{"compound": "low-density a-InGaZnO4 model with ρ = 5.24 g·cm⁻³", "system": "O atom (bonded to 2 Ga and 1 Zn; 2.81 Å from the defect) at an O vacancy holding one H (charge -1; as H on metal; the missing O was bonded to 2 In and 1 Zn; nearest metals In at 1.6 Å, In at 1.8 Å, Zn at 2.2 Å, Zn at 2.6 Å and In at 3.4 Å)", "method": "HSE06 on r2SCAN geometries", "remark": "such values missed their lab check; a learned potential made the glass; metals trap two of the electrons, and in HSE06 such forms are almost never as stable as charge +1; the sign means little, as η is near 1", "NQCC C_Q for ¹⁷O [MHz]": 4.47}